Simulation summary

We ran HSE on UAuCu4 (F-43m, #216) ([001] axis strained by +2.4%, remaining dimensions unchanged) (remark: not the ground state) and found that its density of states within about 0.2 eV of the Fermi level is 0.510 states/eV per atom, its spin polarisation near the Fermi level is 8.87 % and its largest spin moment on one atom is 1.940 μB.